Computed values

## TaMn₇Si₈ (R3, rhombohedral)
r²SCAN results
crystallographic density D_x: 6.75 g/cc
energy relative to the most stable decomposition products: 90 meV per atom
cohesive energy E_c: 4.52 eV per atom
D(E_F): 0.53 per eV per atom

## GaPHF (P3̄m1, trigonal)
HSE results
calculated electronic band gap: 2.9 eV

## thallium(III) arsenate (Cmcm, orthorhombic)
r2SCAN+rVV10 results
crystallographic density D_x: 6.93 g/cc
energy relative to the most stable decomposition products: 25 meV per atom
cohesive energy E_c: 3.93 eV per atom

## Hf7AsO16 (P1), (100) surface
r²SCAN results
surface energy γ: 1.2 J/m^2

## LiCu₂PS₄ (Pmn2₁, orthorhombic)
a fit to the RPA's screening (on r2SCAN's bands) results
range-separation parameter μ: 1.27 Å⁻¹

## Rh2BiSb (P21/m)
HSE results
calculated electronic band gap: 0.0 eV

## K2Si2O5 (Pccn)
r²SCAN results
net magnetization: 0.0 μB/atom

## Pt3Ag2Au4 (P-3m1), (0001) surface
r²SCAN results
O adsorption energy (r2SCAN): 2.80 eV
E_ads of OH (r2SCAN): 1.35 eV
r2SCAN adsorption energy of O relative to that of OH: 1.45 eV